First-principles data

| compound | symmetry | system | theory | surface energy γ̄ (mean of top and bottom surfaces) [J m-2] | occupied surface-state level above the bulk VBM [eV] | directionally averaged mean tensile surface stress f [N/m] |
|---|---|---|---|---|---|---|
| Ba4Zr3TiO12 | I4mm | (110) surface, ending in half a plane of O over Ba2ZrTiO2 and, on the other side, ending in half a plane of O over Ba2Zr2O2 | r²SCAN | 1.35 | 0.31 | 0.5 |